glassy zirconium lanthanum oxide (La/(Zr+La) = 0.11) by r²SCAN (remark: a learned potential made the glass) -> static dielectric constant 23.325
glassy InZnHfSnOx (In:Zn:Hf:Sn = 70:13:10:7) by r²SCAN (remark: a learned potential made the glass) -> static dielectric constant 16.655